{"compound": "Mo", "space_group": "Im-3m, no. 229", "system": "[01-1] step (for a miscut toward (111)) on the (211) surface, unreconstructed, monatomic height", "method": "PBEsol", "remark": "the same calculation in r2SCAN+rVV10 missed its lab check; not converged with the slab's thickness or the k-mesh; depends on the convention for the terraces' area, here their perpendicular projection", "ratio of step energies (this one's per length to that of the step along [-111])": 1.11, "step formation energy per length (extrapolated to an isolated step from terraces 6.3 to 14.4 Å wide) [meV/Å]": 80.5}
{"compound": "Ru", "space_group": "P63/mmc, no. 194", "system": "open step edge parallel to [1-100] between (0001) terraces, unreconstructed, monatomic height", "method": "RPBE on rescaled PBEsol geometries", "remark": "the same calculation in r2SCAN+rVV10 missed its lab check; not converged with the slab's thickness or the k-mesh", "ratio of step energies (this one's per length to that of the close-packed steps (A and B in turn))": 1.14}
{"compound": "Rh", "space_group": "Fm-3m, no. 225", "system": "densely packed, square-faceted A step on the (111) facet, unreconstructed, monatomic height", "method": "LDA on rescaled PBEsol geometries", "remark": "the same calculation in r2SCAN+rVV10 missed its lab check", "ratio of step energies (this one's per length to that of the B step (close-packed, with a triangular microfacet))": 1.08, "step formation energy per length (extrapolated to an isolated step from terraces 6.2 to 13.1 Å wide) [meV/Å]": 221.5}
{"compound": "AlNi", "space_group": "Pm-3m, no. 221", "system": "step along [011] on the Al-terminated (100) surface, unreconstructed, monatomic height", "method": "r2SCAN+rVV10 on rescaled PBEsol geometries", "remark": "this method missed its lab check; not converged with the slab's thickness or the k-mesh; sensitive to numerical error, as the lowest step costs so little", "ratio of step energies (this one's per length to that of the step along [010])": 6.16}